First-principles data

| compound | space group | method | remark | top zone-centre optical mode [1/cm] |
|---|---|---|---|---|
| TaMoCo | I4mm | r²SCAN | doubtful; without LO-TO splitting | 242 |
| CsAcTe2 | P63/mmc | SevenNet-l3i5 (machine-learned potential) | without LO-TO splitting | 107 |
| UNaF6 | R-3 | SevenNet-0 (machine-learned potential) | without LO-TO splitting | 571 |
| Cd3MgS2Se2 | R3m | PET-OMat-S (machine-learned potential) | without LO-TO splitting | 345 |
| In3PAs2 | Immm | MACE-MPA-0 (machine-learned potential) | without LO-TO splitting | 190 |
| RuK2O2F4 | C2/m | MACE-MPA-0 (machine-learned potential) | without LO-TO splitting | 899 |
| TlAg2KSe2 | P-3m1 | PBEsol | without LO-TO splitting | 159 |
| In2Sr3O5Se | P4/mmm | SevenNet-0 (machine-learned potential) | without LO-TO splitting | 652 |
| CaAg2Ge | Fm-3m | PET-OMAD-S (machine-learned potential) | without LO-TO splitting | 209 |
| Nb2PbLi2O7 | I4/mmm | SevenNet-0 (machine-learned potential) | without LO-TO splitting | 763 |
| WTa6Si | Pm-3 | SevenNet-0 (machine-learned potential) | without LO-TO splitting | 231 |
| Al3GaP4 | Pmm2 | PBEsol | without LO-TO splitting | 442 |
| GaIn3AlN5 | R3m | SevenNet-0 (machine-learned potential) | without LO-TO splitting | 679 |
| Pb2ZnY | P4/nmm | PET-OMAD-S (machine-learned potential) | without LO-TO splitting | 152 |
| Sc4InC2Pb | P-6m2 | PBEsol | without LO-TO splitting | 542 |
| CrScC2 | P4/nmm | PBEsol | without LO-TO splitting | 1184 |